DFT results

When Nb5Ge3 (I4/mcm) is calculated with HSEsol, the calculated energy band gap is 0.00 eV. When it is measured, the band gap is 0 eV (a metal, no gap). When CaFeRhP₂ (#119) is calculated with r²SCAN, the calculated energy band gap is 0.00 eV. We ran HSEsol on TiFe₆Ge₄Si₂ (#191) and found that its calculated energy band gap is 0.00 eV. When In₂AlP₃ (#12) (+1.5% equibiaxial strain in (001)) is calculated with PBEsol, the calculated energy band gap is 0.00 eV.